{"formula": "Y2RhP", "sg": "Amm2, no. 38", "xc": "r²SCAN", "sunlight absorbed by an opaque piece [%]": 50, "daylight through a 10 nm film [%]": 27, "width of hyperbolic range [eV]": 0.00, "mean interband ε2 from 800 to 2500 nm": 29}
{"formula": "CaPaCl6", "sg": "R-3, no. 148", "xc": "r2SCAN+rVV10", "mean Bader basin volume (Ca) [Å³]": 13.3, "mean Bader basin volume (Pa) [Å³]": 19.6, "mean Bader basin volume (Cl) [Å³]": 32.7}
{"formula": "PdGeF6", "sg": "P-31c, no. 163", "xc": "r²SCAN", "energy above hull [meV/atom]": 10, "cohesive energy [eV/atom]": 3.84, "density [g/cm³]": 5.01}
{"formula": "Pt2P", "sg": "Cmc21, no. 36", "xc": "r²SCAN", "computed band gap [eV]": 0.00}
{"formula": "RbCrCl3", "sg": "P-1", "xc": "r2SCAN+U+rVV10", "formation energy [eV/atom]": -1.75}
{"formula": "MnC6O6N2H6S2F6", "sg": "P-1, no. 2", "xc": "r2SCAN+U+rVV10", "electrons per atom (filled shells, N 2p)": 3.7, "band centre from the valence band top (filled shells, N 2p) [eV]": -3.75, "electrons per atom (filled shells, H 1s)": 0.6, "band centre from the valence band top (filled shells, H 1s) [eV]": -5.23, "electrons per atom (filled shells, S 3p)": 1.4, "band centre from the valence band top (filled shells, S 3p) [eV]": -6.76}
{"formula": "HfAgIn", "sg": "Pmmn, no. 59", "xc": "r²SCAN", "permittivity at 633 nm (ε1)": 3.3, "permittivity at 633 nm (ε2)": 16}
{"formula": "CaAgIn3", "sg": "I4mm, no. 107", "xc": "r²SCAN", "elastic constant (C11) [GPa]": 73.4, "elastic constant (C12) [GPa]": 41.9, "elastic constant (C13) [GPa]": 35.4, "elastic constant (C33) [GPa]": 107, "elastic constant (C44) [GPa]": 23.9, "elastic constant (C66) [GPa]": 26.8}
{"formula": "C10H23N2O2PS2", "sg": "P-1, no. 2", "xc": "r2SCAN+rVV10", "electrons per atom (filled shells, C 2p)": 2.9, "band centre from the valence band top (filled shells, C 2p) [eV]": -4.89, "electrons per atom (filled shells, H 1s)": 0.6, "band centre from the valence band top (filled shells, H 1s) [eV]": -5.00, "electrons per atom (filled shells, P 3p)": 1.5, "band centre from the valence band top (filled shells, P 3p) [eV]": -6.50}
{"formula": "CuAl3P2Se2", "sg": "P-4m2", "xc": "r²SCAN", "gap slope with pressure [meV/GPa]": -12.3, "computed gap slope with log volume [eV]": 1.00, "computed least direct gap slope with log volume [eV]": 0.85, "hydrostatic bulk modulus [GPa]": 81.0}
{"formula": "Y3Rh9GeB2", "sg": "P-3m1, no. 164", "xc": "r²SCAN", "electrons per atom (filled shells, Y 4d)": 1.8, "band centre from the Fermi level (filled shells, Y 4d) [eV]": -2.49, "electrons per atom (filled shells, Rh 4d)": 8.3, "band centre from the Fermi level (filled shells, Rh 4d) [eV]": -2.43, "electrons per atom (filled shells, Ge 4s)": 1.3, "band centre from the Fermi level (filled shells, Ge 4s) [eV]": -9.87}
{"formula": "MgPd9Sn2", "sg": "P4/mmm, no. 123", "xc": "r²SCAN", "shear modulus [GPa]": 47.6, "Young's modulus [GPa]": 130, "Poisson ratio": 0.36, "density [g/cm³]": 10.7, "hydrostatic bulk modulus [GPa]": 158, "universal anisotropy index": 1.5}
{"formula": "NASICON-type Li3In2(PO4)3", "sg": "R-3, no. 148", "xc": "HSE", "computed band gap [eV]": 5.92}
{"formula": "Mn3Pd4Zn", "sg": "I4/mmm", "xc": "r2SCAN with spin–orbit coupling", "orbital moments (spins along c, Pd) [μB]": 0.007, "orbital moments (spins along a, Pd) [μB]": 0.008}
{"formula": "LaTh4Se5", "sg": "C2/m, no. 12", "xc": "r2SCAN+rVV10", "volume [Å³/atom]": 26.3}
{"formula": "Ca2Au5Si3", "sg": "Cmc21, no. 36", "xc": "r²SCAN", "plasma frequency [eV]": 3.35, "rms Fermi velocity [×10⁵ m/s]": 4.98, "resistivity times mean free path [×10⁻¹⁶ Ω m²]": 22.9, "lowest plasma frequency [eV]": 2.35, "highest plasma frequency [eV]": 4.50, "resistivity times mean free path along best axis [×10⁻¹⁶ Ω m²]": 12.9}